Calculated properties

Tb3NS3 [Pnma] was studied in DFT (r2SCAN), where its electron mass (along b) equals 0.27 m_e, its electron mass (along c) equals 0.89 m_e and its electron mass (along a) equals 1.2 m_e.
the sodium praseodymium samarium selenide Na3Pr2SmSe6 [C2/m, #12] was studied in r2SCAN+rVV10, where its electron mass (along b) equals 0.44 m_e, its electron mass (along a) equals 0.45 m_e and its electron mass (normal to the ab plane) equals 0.61 m_e.